DFT results

With DFT-r2SCAN, we obtain for Ar trapped at a vacancy of Cu in CuAl2 in I4/mcm (Ar next to 11 Al and 3 Cu, one Al atom moved from its own site to a site of Cu) a vibrational energy ħω of Ar in the fixed host (lowest of three modes) of 22 meV, a vibrational energy ħω of Ar in the fixed host (middle of three modes) of 22 meV and a vibrational energy ħω of Ar in the fixed host (highest of three modes) of 27 meV.